[optB88-vdW//r²SCAN+rVV10] clean Ru(0001) surface, reaction WF6 → WF5* + F*, 1.01 nm² cell (remark: not checked against measurements): ΔE, separated reactants → adsorbed products, annealed surface = -1.00 eV
[RPBE//r²SCAN+rVV10] Mo(110) with 8.0 O per nm² on its terrace, etch step *MoO + *O → MoO2(g) (the Mo is an adatom, and takes O from the terrace), 1.12 nm² cell (remark: not checked against measurements; the initial surface has a lower form): ΔE_r for forming the adsorbed products, before they desorb = 0.14 eV, reaction energy with the product kept adsorbed in its lowest-energy geometry found = -0.45 eV